Calculated properties

1. HfZrO4 (Cmmm), Re on Hf's site: r2SCAN with HSE06 band edges (remark: the carriers may be the host's own; a charge may not be stable) lowest stable charge -3 e
2. a-InZnO (In:Zn = 1:1), Zn atom (bonded to 3 O; 3.77 Å from the defect) at an O vacancy holding one H (charge -1; as H on metal; the missing O was bonded to 1 In and 2 Zn; nearest metals Zn at 1.7 Å, In at 1.9 Å, Zn at 2.0 Å, Zn at 3.1 Å and Zn at 3.4 Å): HSE06 on r2SCAN geometries (remark: such values missed their lab check; a learned potential made the glass; it may ionize in a larger cell; metals trap two of the electrons, and in HSE06 such forms are almost never as stable as charge +1) quadrupole coupling C_Q of ⁶⁷Zn 51.0 MHz
3. nitrided SiO2 on Si(001), O atom (bonded to 2 Si at 1.63 to 1.65 Å with an angle of 168°; 2.9 Å from the defect's centre; 1.3 Å into the amorphous SiO2 from the interface) at a regular Si-Si bond with added N (charge 0; spin moment 1 μB; 1.2 Å into the Si from the interface) in a stack: HSE06 (remark: one small model of the interface) intrinsic-atomic-orbital (IAO) charge of O (ground state) -0.89 e
4. B4 ZnO, P atom occupying an O lattice site (PO), net spin 1 μB at charge +4 and 0 μB at charge +3: DD-r2SCAN (remark: it has rearranged away from the named sites; one charge is never the lowest (negative U); the same atoms are lower as another defect; an unsure charge correction; such values missed their lab check) vertical emission energy if radiative (electron capture at charge +4) 0.81 eV, vertical photoionization energy (electron release from charge +3) 3.14 eV, vertical emission energy if radiative (hole capture at charge +3) 0.21 eV, vertical photoionization energy (hole release from charge +4) 2.54 eV
5. gaseous RhOF, name: fluorooxorhodium: G0W0@ωB97X-D3(BJ)//ωB97X-D3(BJ) (remark: not checked against measurements) binding energy of occupied level 7 (counted from the highest, with levels of like energy grouped) 13.6 eV, binding energy of occupied level 8 (counted from the highest, with levels of like energy grouped) 13.9 eV, binding energy of occupied level 9 (counted from the highest, with levels of like energy grouped) 15.5 eV, binding energy of occupied level 10 (counted from the highest, with levels of like energy grouped) 15.6 eV, binding energy of occupied level 11 (counted from the highest, with levels of like energy grouped) 16.1 eV, binding energy of occupied level 12 (counted from the highest, with levels of like energy grouped) 28.3 eV
6. aqueous cleavage of the Si-Si bond of Si(OH)3-SiH2BH3⁻ (a cluster model of boron-doped silicon) by water, 3 further explicit waters, in pure water, associative path: r2SCAN-D4/SMD//B3LYP-D4 (remark: this method missed its lab check) Gibbs energy barrier at 25 °C (largest rise from the reactants or any minimum reached first) 146.1 kJ/mol, log10 of the Eyring rate per bond in s⁻¹ (25 °C, in pure water) -12.8
7. V_O–Cl complex near the a-HfO2/a-SiO2 interface, 2.7 Å into the amorphous HfO2 from interface 1: HSE06 (remark: one site in one model) net spin moment (charge state +1) 0.00 μB, length of the Cl atom's shortest bond, to Hf (charge state +1) 2.498 Å, intrinsic atomic orbital (IAO) charge of the Cl atom (charge state +1) -0.19 e
8. gas-phase oxidative addition TaHCp2 + HBr → TaH2Cp2Br: ωB97X-D3(BJ) Hirshfeld charge on the Ta in the product 0.33 e
9. polar o-Hf0.75Zr0.25O2 with 12.5% of the cations replaced by Y and 3.12% of the O sites left vacant as compensation, stress-free, one quasi-random Hf21Zr7Y4O62 cell, uniform polarization reversal with oxygen crossing the cation planes, through Pbcm: r2SCAN+rVV10 volume per cation site (at the transition state) 33.53 Å³, theoretical band gap (at the transition state) 3.69 eV
10. hydroxylated monoclinic HfO2(-111), with 2.3 terminal OH and 2.3 bridging OH per nm², surface Hf atom (bonded to 6 O, and to O of the adsorbate; 1.9 Å below the adsorbate-free surface's top heavy atom; one of 2 alike) beside the adsorbed product of the step Cr(CO)6 → Cr(CO)5* + CO, coverage 0.76 per nm²: r2SCAN ΔSCF on r2SCAN+rVV10 geometries (remark: its lab check passed, but had no case like this; the product may have lower forms; less sure, as electrons probably drifted into a level that the hole pulls down; less sure for a transition metal in a compound) core-level Hf 4f7/2 binding-energy shift (relative to the substrate's own line) 0.16 eV, final-state (screening) part of the Hf 4f7/2 shift (relative to the substrate's own line) 0.03 eV
11. bare bixbyite In2O3(111), surface In atom (bonded to 5 O, and to F of the adsorbate; 0.8 Å below the adsorbate-free surface's top heavy atom; one of 2 alike) beside reacted F2 (split into 2 × F (on In)), coverage 0.56 per nm²: r2SCAN on r2SCAN+rVV10 geometries (remark: other products may be lower) Bader charge of In (ground state) 1.94 e, Bader charge of In (with the core hole, counting its charge) 2.37 e, range of the initial-state In 3d5/2 shifts over the like atoms (highest less lowest) 0.16 eV
12. hexafluoroacetylacetone (enol) adsorbed on Si(111), with one Cl on each top Si atom, coverage 0.87 per nm², intact: r2SCAN+rVV10 net Bader charge on the adsorbate -0.02 e, vacuum level shift on adsorption 0.05 eV
13. beta-Si3N4 (P6_3/m), Ti-vacancy pair (TiSi–VN), on the N site with 3 Si neighbours at a mean 1.74 Å, net spin 1 μB at charge -2 and 2 μB at charge -3: DD-r2SCAN (remark: the spin is unsure; such barriers missed their lab check, and real ones can be far lower) classical capture barrier from the configuration-coordinate curves (electron capture at charge -2) 0.02 eV, Marcus capture barrier (electron capture at charge -2) 0.01 eV
14. the reaction ZrCpCl3* + AlI2* → ZrCpCl2* + AlClI2* on Al-terminated D023-ZrAl3(110): optB88-vdW//rev-vdW-DF2 (remark: the same calculation in rev-vdW-DF2 missed its lab check) activation barrier from the separately adsorbed reactants 0.23 eV
15. clean W(110), band of the W-O stretch of O bonded to Mo and W (mixed with the Mo-O stretch of O bonded to Mo and W; one mode per cell) at the reacting site after the step MoOCl4 → MoOCl3* + Cl*, 1.1 nm² cell: r2SCAN+rVV10 (remark: not checked against measurements; the product may have lower forms) infrared intensity (per cell, field normal to the surface) 8.5 km/mol
16. aqueous cleavage of the Ge-Si bond of Ge(OH)2-Si on an edge of a ten-atom cage cut from silicon and capped with H, as on a (100) face, with Si elsewhere (a cluster model of SiGe) by OH⁻, 3 further explicit waters, etchant at 1 mol/L, associative path: ωB97M-V/SMD//B3LYP-D4 (remark: this method missed its lab check; no saddle was found, so a constrained structure stands in for it) Gibbs energy of the second transition state relative to the separated reactants (Ge-Si breaks, 25 °C) 46.9 kJ/mol
17. amorphous InGaZnO4 slab bearing 6.9 OH per square nanometer of surface, band of the bend of OH bonded to two Zn (the lower in wavenumber of 2 such; one mode per cell) at the reacting site before the step O-H* + O-AlCl2* → (O)2AlCl* + HCl (earlier: AlCl3 monomer binds at O-H and loses Cl as HCl), 1.2 nm² cell: rev-vdW-DF2 (remark: not checked against measurements; one small patch, and a learned potential made the glass; other bonds also changed, which the equation doesn't show) infrared intensity (per cell, field normal to the surface) 0.5 km/mol
18. rutile GeO2 (P42/mnm), Y on Ge's site, charge 0, spin 1/2, about Cs symmetry, nucleus: O with 3 Ge at 1.87 to 1.92 Å, 2.52 Å from the atom with the most spin, mean of 2 alike: HSE06 principal ¹⁷O hyperfine value (smallest in size) 2.84 MHz, principal ¹⁷O hyperfine value (middle in size) 3.25 MHz, principal ¹⁷O hyperfine value (largest in size) -17.8 MHz, core-polarization part of the isotropic ¹⁷O hyperfine coupling 5.44 MHz
19. amorphous In-Ga oxide (In:Ga = 1:2), O atom (bonded to 2 In and 2 Ga; 3.18 Å from the defect) at an O vacancy holding one H (charge -1; as H on metal; the missing O was bonded to 3 Ga; nearest metals Ga at 1.6 Å, In at 2.2 Å, Ga at 2.3 Å, Ga at 2.9 Å and Ga at 3.4 Å): LAK on r2SCAN geometries (remark: such values missed their lab check; a learned potential made the glass; metals trap two of the electrons, and in HSE06 such forms are almost never as stable as charge +1) quadrupole coupling C_Q of ¹⁷O 1.57 MHz
20. amorphous indium gallium zinc oxide with an atomic ratio of In:Ga:Zn = 2:1:2, In atom (bonded to 5 O; 3.74 Å from the defect) at interstitial H (charge -1; as H on metal; nearest metals Zn at 1.6 Å, In at 1.9 Å, Ga at 3.4 Å, Zn at 3.5 Å and Zn at 3.5 Å): r2SCAN (remark: not checked against measurements; a learned potential made the glass; usually not the lowest form at this charge; without the cell's charged background, about 0.2 eV higher per unit of positive charge; with the core hole its sign may differ) initial-state In 1s binding-energy shift (relative to its element's mean in the defect-free film) 0.22 eV, initial-state In 1s binding-energy shift (relative to the same atom without the defect) -0.01 eV
21. α-Al2O3, La-vacancy pair (LaAl–VO), charge +1, spin 1/2, about C1 symmetry, nucleus: Al with 5 O at 1.74 to 1.98 Å, 3.86 Å from the atom with the most spin: HSE06 quadrupole coupling eQVzz/h of ²⁷Al 6.47 MHz, field-gradient asymmetry η 0.68, net spin on the atom (in its Voronoi cell) 0.065 electrons, net s spin on the atom (in its PAW sphere) 0.003 electrons, net p spin on the atom (in its PAW sphere) 0.006 electrons, net d spin on the atom (in its PAW sphere) 0.004 electrons
22. pristine GaAs(110), etch step (*AsH)(*F)GaF2 → the surface without it + GaF3(g) (GaF3 leaving; once the site has reacted with 3 HF), 1.35 nm² cell: r2SCAN+rVV10 (remark: it's only for a move to another site; the saddle may be that of another motion; so low a frequency is only rough) lower bound on the transition state's imaginary frequency 67 cm-1
23. reaction Hf(MeCp)(NH)* → Hf(MeCp)* + NH* on Hf/N-terminated HfN(100): harmonic transition-state theory on r2SCAN+rVV10//rev-vdW-DF2 (remark: the same calculation in rev-vdW-DF2 missed its lab check on barriers) log10 of the forward rate constant in s⁻¹ (200 °C) -13.0, log10 of the forward rate constant in s⁻¹ (300 °C) -8.5, log10 of the forward rate constant in s⁻¹ (400 °C) -5.4, log10 of the backward rate constant in s⁻¹ (300 °C, per site at unit coverages) 8.0
24. α-quartz SiO2 (P3_221), Tc atom occupying a Si lattice site (TcSi), net spin 4 μB at charge -1 and 3 μB at charge -2: HISS mass-weighted displacement ΔQ between the charge states (-1/-2) 3.30 amu^½ Å, largest displacement of an atom between the charge states (-1/-2) 0.36 Å